clean (111) surface of platinum, F atom (bonded to Pt of the surface) of the adsorbed product of the step MoF6 → MoF5* + F*, surface concentration Γ = 0.94 nm⁻²; RPBE ΔSCF on r2SCAN+rVV10 geometries (remark: not checked against measurements; the program warned about the relaxation's electronic state; the product may have lower forms); core-level F 1s binding-energy shift (relative to F bonded to Mo in gaseous MoF6, after adding the adsorbate-free surface's work function) -5.96 eV
hexagonal La2O3, F-Zr pair (F(O)–Zr(La)), charge +2, on the O site with 6 La at 2.73 Å, atom: F with 5 La at 2.65 to 2.89 Å, 6 O at 2.96 to 3.18 Å and 1 Zr at 3.19 Å, part of the defect; PBEsol ΔSCF on r2SCAN geometries (remark: such values missed their lab check, which had only other elements); core-level F 1s binding-energy shift (relative to F on O's site at charge +1) -0.11 eV
clean (0001) surface of cobalt, F atom (in F2S; bonded to S; one of 2 alike) of reacted SF4 (split into F2S (on Co) and 2 × F (on Co)), surface concentration Γ = 1.19 nm⁻²; RPBE ΔSCF on r2SCAN+rVV10 geometries (remark: not checked against measurements; other products may be lower); core-level F 1s binding-energy shift (relative to F bonded to S in gaseous SF4, a mean over 4 such atoms, after adding the adsorbate-free surface's work function) -4.55 eV
clean p(2×2)-reconstructed Si0.5Ge0.5(100) surface with asymmetric dimers, F atom (bonded to Si of the surface) of reacted WF6 (split into F5W (on Ge and Si) and F (on Si)), surface concentration Γ = 0.82 nm⁻²; r2SCAN ΔSCF on r2SCAN+rVV10 geometries (remark: not checked against measurements; one random arrangement of the alloy; other products may be lower; less sure, as electrons probably drifted into a level that the hole pulls down); core-level F 1s binding-energy shift (relative to F bonded to W in gaseous WF6) -3.12 eV; final-state (screening) part of the F 1s shift (relative to F bonded to W in gaseous WF6) -1.59 eV
ruthenium (0001) bearing a complete H adlayer in the fcc positions, F atom (bonded to C; one of 2 alike) of intact adsorbed CF2, surface concentration Γ = 0.99 nm⁻²; r2SCAN ΔSCF on r2SCAN+rVV10 geometries (remark: not checked against measurements; at best metastable, as a reacted form is lower; a bond of the surface opens); core-level F 1s binding-energy shift (relative to F bonded to C in gaseous CF2, after adding the adsorbate-free surface's work function) -4.73 eV; initial-state part of the F 1s shift (relative to F bonded to C in gaseous CF2, after adding the adsorbate-free surface's work function) -1.38 eV; final-state (screening) part of the F 1s shift (relative to F bonded to C in gaseous CF2, after adding the adsorbate-free surface's work function) -3.35 eV
gaseous zirconium tetrafluoride (ZrF4), F atom (bonded to Zr; one of 4 alike), isolated molecule; all-electron r2SCAN ΔSCF on r2SCAN+rVV10 geometries (remark: its lab check passed, but lacked some of these elements); core-level F 1s binding-energy shift (relative to F bonded to H in gaseous HF) -1.86 eV
(2×2) phase of fcc-site O on Ir(111) at 1/4 ML coverage, F atom (bonded to Ir of the surface) of reacted hexafluorobutadiene (split into F (on Ir) and C4F5 (on Ir and O)), surface concentration Γ = 0.98 nm⁻²; RPBE ΔSCF on r2SCAN+rVV10 geometries (remark: not checked against measurements; other products may be lower); core-level F 1s binding-energy shift (relative to F bonded to C in gaseous C4F6, F-C 1.31 Å, after adding the adsorbate-free surface's work function) -6.95 eV
amorphous Al2O3 with a surface OH density of 7.2 nm⁻², F atom (bonded to Al of the surface; accepting an H bond from O; one of 2 alike) of reacted ClF3 (split into ClFO (with O from the slab, with no bond to the surface) and 2 × F (on Al)), surface concentration Γ = 0.90 nm⁻²; PBEsol ΔSCF on r2SCAN+rVV10 geometries (remark: not checked against measurements; one small patch, and a learned potential made the glass; the surface is metastable, as it has a lower form; other products may be lower); core-level F 1s binding-energy shift (relative to F bonded to Cl in gaseous ClF3, a mean over 3 such atoms) -4.21 eV
W(110)-(2×1)-O (θ = 1/2, 3-fold hollow sites), F atom (in F5Mo; bonded to Mo, and to W of the surface; one of 2 alike) of reacted MoF6 (split into F5Mo (on O and W) and F (on W)), surface concentration Γ = 0.88 nm⁻²; r2SCAN ΔSCF on r2SCAN+rVV10 geometries (remark: not checked against measurements; other products may be lower); core-level F 1s binding-energy shift (relative to F bonded to Mo in gaseous MoF6, after adding the adsorbate-free surface's work function) -3.55 eV; initial-state part of the F 1s shift (relative to F bonded to Mo in gaseous MoF6, after adding the adsorbate-free surface's work function) -0.96 eV; final-state (screening) part of the F 1s shift (relative to F bonded to Mo in gaseous MoF6, after adding the adsorbate-free surface's work function) -2.59 eV
bare AlN (10-10) substrate, F atom (in F4Mo; bonded to Mo, and to Al of the surface; F-Mo 2.17 Å, F-surface Al 1.79 Å; one of 2 alike) of reacted MoF6 (split into F4Mo (on Al and N) and 2 × F (on Al)), surface concentration Γ = 1.08 nm⁻²; HSE06 ΔSCF on r2SCAN+rVV10 geometries (remark: not checked against measurements; other products may be lower; less sure, as electrons probably drifted into a level that the hole pulls down); core-level F 1s binding-energy shift (relative to F bonded to Mo in gaseous MoF6) -2.57 eV
α-quartz GeO2 (P3121, trigonal), F-vacancy pair (F(O)–V(Ge)), charge -1, atom: F with 1 Ge at 1.72 Å, part of the defect; HSE06 ΔSCF on r2SCAN geometries (remark: such values missed their lab check, which had only other elements); core-level F 1s binding-energy shift (relative to F on O's site at charge +1) -3.19 eV
clean bixbyite In2O3(111) surface, F atom (bonded to 3 In of the surface) of reacted WF6 (split into F5W (on In and O) and F (on In)), surface concentration Γ = 0.56 nm⁻²; HSE06 ΔSCF on r2SCAN+rVV10 geometries (remark: not checked against measurements; other products may be lower); core-level F 1s binding-energy shift (relative to F bonded to W in gaseous WF6) -3.94 eV
bare monoclinic HfO2(-111), F atom (in F3S; bonded to S, and to Hf of the surface; F-S 1.82 Å, F-surface Hf 2.25 Å) of reacted SF4 (split into F3S (on Hf and O) and F (on Hf)), coverage 0.76 per nm²; HSE06 ΔSCF on r2SCAN+rVV10 geometries (remark: not checked against measurements; other products may be lower); core-level F 1s binding-energy shift (relative to F bonded to S in gaseous SF4, a mean over 4 such atoms) -2.84 eV
gaseous fluorodimethylaluminium (AlMe2F), F atom (bonded to Al), isolated molecule; all-electron r2SCAN ΔSCF on r2SCAN+rVV10 geometries (remark: its lab check passed, but lacked some of these elements); core-level F 1s binding-energy shift (relative to F bonded to H in gaseous HF) -2.93 eV
monoclinic ZrO2 (P21/c), F on O's site next to Sc on Zr's site, charge 0, on the O site with 3 Zr at 2.05 to 2.16 Å, atom: F with 2 Zr at 2.16 to 2.28 Å, 1 Sc at 2.18 Å and 4 O at 2.53 to 2.77 Å, part of the defect; r2SCAN ΔSCF (remark: such values missed their lab check, which had only other elements); core-level F 1s binding-energy shift (relative to F on O's site at charge +1) -0.47 eV; initial-state part of the F 1s shift (relative to F on O's site at charge +1) -0.48 eV; final-state (screening) part of the F 1s shift (relative to F on O's site at charge +1) 0.01 eV
hydroxylated wurtzite ZnO(10-10) (OH_t 3.0 nm⁻², OH_br 3.0 nm⁻², H2O 3.0 nm⁻²), F atom (in F6Mo; bonded to Mo; one of 3 alike) of reacted MoF6 (turned into F6MoO (with O from the slab, on Zn)), surface concentration Γ = 0.75 nm⁻²; r2SCAN ΔSCF on r2SCAN+rVV10 geometries (remark: not checked against measurements; other products may be lower); core-level F 1s binding-energy shift (relative to F bonded to Mo in gaseous MoF6) -3.92 eV; initial-state part of the F 1s shift (relative to F bonded to Mo in gaseous MoF6) -2.85 eV; final-state (screening) part of the F 1s shift (relative to F bonded to Mo in gaseous MoF6) -1.07 eV
cubic CaF2, La-vacancy pair (La(Ca)–V(F)), charge 0, atom: F with 3 Ca at 2.39 Å and 1 La at 2.42 Å, 2.4 Å from the defect; HSE06 ΔSCF on r2SCAN geometries (remark: such values missed their lab check, which had only other elements); core-level F 1s binding-energy shift (relative to the perfect crystal) 0.27 eV
TiN(111) covered by 2/3 ML O + 1/3 ML OH, both on the N sites that continue the bulk lattice, F atom (in C4HF5, which has no bond to the surface; bonded to C; F-C 1.34 Å) of reacted hexafluorobutadiene (split into C4HF5 (with H from the slab, with no bond to the surface) and HF (with H from the slab, with no bond to the surface)), surface concentration Γ = 1.08 nm⁻²; PBEsol ΔSCF on r2SCAN+rVV10 geometries (remark: not checked against measurements; an idealized termination; other products may be lower; a charge-transfer final state, so the main line may lie higher); core-level F 1s binding-energy shift (relative to F bonded to C in gaseous C4F6, F-C 1.35 Å, after adding the adsorbate-free surface's work function) -2.91 eV
clean NiSi(010) (Pnma setting, b the shortest axis), F atom (bonded to Ta, and to Si of the surface) of intact adsorbed TaF5, surface concentration Γ = 0.89 nm⁻²; PBEsol ΔSCF on r2SCAN+rVV10 geometries (remark: not checked against measurements; the thin slab distorts; the surface is metastable, as it has a lower form; partly dissociated, with a bond stretched by over 18%; at best metastable, as a reacted form is lower); core-level F 1s binding-energy shift (relative to F bonded to Ta in gaseous TaF5, a mean over 5 such atoms, after adding the adsorbate-free surface's work function) -2.27 eV
CH3-functionalized a-SiO2 with 4.1 Si-CH3 sites per nm², F atom (bonded to Si of the surface) of reacted hexafluorobutadiene (split into C5H3F5 (with CH3 from the slab, with no bond to the surface) and F (on Si)), surface concentration Γ = 0.69 nm⁻²; PBEsol ΔSCF on r2SCAN+rVV10 geometries (remark: not checked against measurements; one small patch, and a learned potential made the glass; other products may be lower); core-level F 1s binding-energy shift (relative to F bonded to C in gaseous C4F6, F-C 1.35 Å) -1.43 eV
bromellite (BeO), F-H pair (F(O)–H(i)), charge -2, atom: F with 3 Be at 1.46 to 1.75 Å, part of the defect; r2SCAN ΔSCF (remark: such values missed their lab check, which had only other elements); core-level F 1s binding-energy shift (relative to F on O's site at charge +1) -3.99 eV; initial-state part of the F 1s shift (relative to F on O's site at charge +1) -4.12 eV; final-state (screening) part of the F 1s shift (relative to F on O's site at charge +1) 0.13 eV
clean (111) surface of copper, F atom (bonded to Ga, and to Cu of the surface; one of 2 alike) of intact adsorbed GaF3, surface concentration Γ = 1.14 nm⁻²; RPBE ΔSCF on r2SCAN+rVV10 geometries (remark: not checked against measurements); core-level F 1s binding-energy shift (relative to F bonded to Ga in gaseous GaF3, after adding the adsorbate-free surface's work function) -4.76 eV
clean (111) surface of palladium, F atom (bonded to 3 Pd of the surface) of reacted NF3 (split into F2N (on Pd) and F (on Pd)), surface concentration Γ = 0.95 nm⁻²; r2SCAN ΔSCF on r2SCAN+rVV10 geometries (remark: not checked against measurements; other products may be lower); core-level F 1s binding-energy shift (relative to F bonded to N in gaseous NF3, after adding the adsorbate-free surface's work function) -7.51 eV; initial-state part of the F 1s shift (relative to F bonded to N in gaseous NF3, after adding the adsorbate-free surface's work function) -3.05 eV; final-state (screening) part of the F 1s shift (relative to F bonded to N in gaseous NF3, after adding the adsorbate-free surface's work function) -4.46 eV
bare, unpassivated (101) surface of the anatase polymorph of TiO2, F atom (bonded to N; one of 3 alike) of intact adsorbed NF3, surface concentration Γ = 0.86 nm⁻²; r2SCAN ΔSCF on r2SCAN+rVV10 geometries (remark: not checked against measurements; at best metastable, as a reacted form is lower; less sure, as electrons probably drifted into a level that the hole pulls down); core-level F 1s binding-energy shift (relative to F bonded to N in gaseous NF3) -0.84 eV; final-state (screening) part of the F 1s shift (relative to F bonded to N in gaseous NF3) -1.56 eV